First-principles data

## HfO2 (P42/nmc), Ag on Hf's site, in the growth that favours it most, with chemical potentials relative to the elements of 0 eV for Ag and -9.07 eV for Hf
r2SCAN with HSE06 band edges results
remark: not checked against measurements
formation energy with Fermi level at valence band top (charge +1): 2.65 eV
formation energy with Fermi level at valence band top (charge 0): 4.42 eV
formation energy with Fermi level at valence band top (charge -1): 5.82 eV
formation energy with Fermi level at valence band top (charge -2): 7.62 eV
formation energy with Fermi level at valence band top (charge -3): 10.06 eV
formation energy with Fermi level at valence band top (charge -4): 15.80 eV

## aqueous complex formation ([VO(H2O)5]^2+ + HPO4^2- = [VO(HPO4)(H2O)4] + H2O), ligand, in any protonation state: phosphate
r2SCAN-D4/SMD//B3LYP-D4 with no outer waters results
remark: the same calculation in ωB97M-V/SMD missed its lab check; the method's mean absolute error on like measurements is 10.1 log units
log10 of the binding constant at 25 °C: 22.2